First-principles data

Formula	Symmetry	Functional	Remark	Energy of mixing from Ba3ZnO4 and Ba3MgO4 in the R-3c structure [meV/atom]
Ba$_6$MgZnO$_8$	R32	HSE12s	doubtful: it includes the strain energy of another functional's geometry	-0.137